First-principles data

| crystal | symmetry | case | method | remark | result |
|---|---|---|---|---|---|
| 4H-SiC | - | C-site S next to C-site O, 4H polytype, charge +1, spin 1/2, on the hexagonal site of C and the hexagonal site of C, about C1 symmetry, nucleus: C with 4 Si at 1.88 to 1.89 Å, 4.73 Å from the atom with the most spin | HSE | probably depends on the cell's size; sensitive to the k-mesh | spin density integrated over the atom's Voronoi cell 0.011 electrons; PAW-sphere s spin population of the atom 0.005 electrons |
| WS₂ multilayer of 6 layers in AbA CaC AbA CaC AbA BcB order | - | sites lettered from the bottom, anions in capitals | LDA | not checked against measurements; the LDA lacks long-range dispersion | interlayer binding energy per unit area per interface 12.09 meV Å⁻² |
| α-cristobalite SiO2(101) with 4.9 single silanols per nm² | - | reaction Sn-O-H* + Sn(NMe2)4 → Sn-O-Sn(NMe2)3* + HNMe2 (next cycle's ligand exchange; following O-H* + SnCl4 → O-SnCl3* + HCl and then O-SnCl3* + H2O → O-SnCl2(OH)* + HCl and then O-SnCl2(OH)* + H2O → O-SnCl(OH)2* + HCl and then O-SnCl(OH)2* + H2O → O-Sn(OH)3* + HCl; the grafted Sn is bonded to one O and one OH of the surface), 1.63 nm² cell | RPBE//r2SCAN+rVV10 | not checked against measurements; the starting surface has a lower form | energy change on reactant adsorption (adsorbed minus separated) 0.27 eV; E(separated products) − E(separated reactants) -0.24 eV; overall reaction energy at the most favourable site found (isolated reactants → isolated products) -0.54 eV; energy change on going from infinitely separated reactants to surface-bound products, before any desorb -0.58 eV; desorption energy of the gas-phase product 0.34 eV |
| amorphous InGaZnO₄ with 6.9 OH/nm² | - | band of the O-H stretch of OH bonded to Ga (one mode per cell) at the reacting site before the step O-Si(SiCl3)Cl2* + H2O → O-Si(SiCl3)Cl(OH)* + HCl (earlier: Si2Cl6 binds at O-H and loses Cl as HCl; SiCl3 = trichlorosilyl), 1.2 nm² cell | GGA-PBEsol | not checked against measurements; one small patch, and a learned potential made the glass | per-cell infrared absorption intensity for light polarized normal to the surface 5.4 km/mol |
| tetragonal Mo₅Si₃ | I4/mcm | W5Si3-type structure, in tension along [110], other stresses relaxed | GGA-PBEsol | not checked against measurements; in r2SCAN an instability sets in before the peak | engineering strain corresponding to the ideal tensile strength 20 % |
| wurtzite BeO | P6₃mc | O-site F next to Be-site B, charge -2, C1 symmetry, atom: the defect's B, with 1 O and 4 Be as neighbours | r²SCAN | - | largest eigenvalue of the on-site force-constant matrix (all other atoms held fixed) 31.9 eV/Å²; on-site force constant along the intermediate principal axis (all other atoms fixed) 20.6 eV/Å²; on-site IFC (softest axis, other atoms fixed) 11.2 eV/Å² |
| interstitial Ga near the interface of amorphous SiO2 on amorphous InGaZnO4 (model 2) | - | 2.3 Å into the amorphous SiO2 from interface 2, bonded to 5 O at charge +3, bonded to 1 O at charge +1 | r²SCAN | one site in one model; one charge is only metastable; not converged with the cell's size; an unsure charge correction; its depth differs with its charge; the same calculation in HSE06 missed its lab check | thermodynamic charge-state transition energy (+3/+2) measured from the valence band top of amorphous InGaZnO₄ 3.02 eV; thermodynamic charge-state transition energy (+3/+1) measured from the valence band top of amorphous InGaZnO₄ 2.02 eV |
| TiB2 | P6/mmm | AlB2-type structure, in shear on (10-10) along [-12-10], other stresses relaxed | GGA-PBEsol | - | Cauchy shear stress at 21% shear strain 56.3 GPa; Cauchy shear stress at 24.5% shear strain 62.5 GPa; Cauchy shear stress at 28% shear strain 67.0 GPa; Cauchy shear stress at 31.5% shear strain 69.5 GPa; Cauchy shear stress at 33.2% shear strain 69.0 GPa; Cauchy shear stress at 34.1% shear strain 64.9 GPa |